Calculated properties

InAl2P3 [I-4m2] was studied in GGA-PBEsol, where its a-axis length equals 3.962 Å and its c equals 16.81 Å.
Within r²SCAN, substitutional Sn on the Mg site (site 3 of 3) in ordered Mg0.5Zn0.5O [Pm] (1 of 6 replaced) is found to have an a-axis length of 4.591 Å, a length of lattice vector b of 3.261 Å, a c of 9.872 Å, an average distance from the dopant site to its 4 nearest neighbors of 2.249 Å and a relative change in volume per atom of 4.144 %.
Within GGA-PBEsol, substitutional Fe on the Zr site in cubic perovskite BaZrO3 (1 of 8 replaced) is found to have an a-axis length of 4.150 Å, an average distance from the dopant site to its 6 nearest neighbors of 1.999 Å and a relative change in volume per atom of -2.220 %.
In3Al2GaN6 [Cm] was studied in GGA-PBEsol, where its a-axis length equals 5.745 Å, its length of lattice vector b equals 9.951 Å and its c equals 5.804 Å.
Within GGA-PBE, substitutional N on the O site (site 4 of 10) in LaYGeO5 [Pc] (1 of 20 replaced) is found to have an a-axis length of 9.589 Å, a length of lattice vector b of 7.251 Å, a c of 7.009 Å, a mean nearest-neighbor distance dNN of the dopant site of 1.809 Å and a relative change in volume per atom of 1.237 %.
Within PBE+D3(BJ), substitutional Pb on the In site (site 6 of 8) in In8Te2Se3S3 [P3m1] (12.5% Pb substitution) is found to have an a-axis length of 4.075 Å, a c of 33.35 Å, an average distance from the dopant site to its 4 nearest neighbors of 2.927 Å and a relative change in volume per atom of 2.308 %.
Within GGA-PBE, ordered ZnSe0.25Te0.75 [R3m] is found to have an a-axis length of 4.300 Å and a c of 42.02 Å.
B substituting for Si (site 1 of 5) in GeSi5N8 [Pm] (1 in 10) was studied in GGA-PBEsol, where its a-axis length equals 7.626 Å, its length of lattice vector b equals 2.922 Å, its c equals 7.661 Å, its average distance from the dopant site to its 4 nearest neighbors equals 1.604 Å and its relative change in volume per atom equals -2.525 %.